r2SCAN+rVV10 predicts that cubic Pd₃VSe₄ (space group P-43m, cubic) has a Pd magnetic moment of 0.13 μ_B and a V magnetic moment of 0.36 μ_B.